SrGeOSe2 (P212121): theory against experiment

Band gap: calculated: HSE06+D3 3.42 eV; BEEF-vdW 2.52 eV; r2SCAN+rVV10 2.84 eV; LDA 2.25 eV; PBEsol 2.19 eV; r²SCAN 2.91 eV; CAM-B3LYP 6.20 eV; HISS 3.99 eV; PBEsol with ACBN0's U's 2.88 eV; HSE06 3.44 eV | expt.: 3.16 eV (orthorhombic)
Density: calculated: r²SCAN 4.45 g/cm³; r2SCAN+rVV10 4.61 g/cm³; HSE06 4.363 g/cm³; HSE06+D3 4.77 g/cm³ | expt.: 4.6 g/cm³ (orthorhombic, calculated from X-ray cell)